compound; space group; system; theory; remark; surface energy [J/m²]
hexagonal Cr₄InAlC₂ (112̄0) surface; P6̄m2, hexagonal; 7.2 Å film; BEEF-vdW; doubtful: it includes the strain energy of another functional's geometry; 2.06
tetragonal KCaAs (100) surface; P4/nmm, tetragonal; 7.6 Å film; PET-OMAD-S (machine-learned potential); -; 0.50